Calculated properties

We ran B3LYP-D4/C-PCM with no outer waters on aqueous [Ru(NO3)(H2O)5]⁺ (octahedral, singlet, ligand bound by 1 O; ligand, in any protonation state: nitrate) and found that its highest normal-mode frequency (harmonic) is 3801 cm-1. We ran rev-vdW-DF2 on the surface reaction CH3CH2CH2C_ads → CH3CH2CHC_ads + H_ads on single-crystal Co(0001) (remark: this method missed its lab check) and found that its E_TS − E_IS, with the adsorbed reactant as initial state is 0.53 eV. When CH2F2 adsorbed on the clean Ru(0001) surface (adsorbed as the whole molecule, 0.99 per square nanometre) is calculated with r2SCAN+rVV10, the net Bader charge of the adsorbate is -0.05 e and the ΔΦ is -0.74 eV. When Si_Zn in GaInZnO4 (space group R3m, No. 160) (ordered cell, defect charge +2) is calculated with HSE06 (remark: its small supercell probably lowers the symmetry), the Si-O bond length (3 nearest O atoms) is 1.66 Å, the longitudinal force constant Φ_L(Si–O) for the 3 O atoms nearest to Si is 18.3 eV/Å², the d(Si–O) for the 4th nearest O atom is 1.68 Å, the Si–O stretching force constant for the 4th nearest O atom is 15.7 eV/Å², the d(Si–O) for the 5th nearest O atom is 2.66 Å and the Si–O stretching force constant for the 5th nearest O atom is -2.3 eV/Å².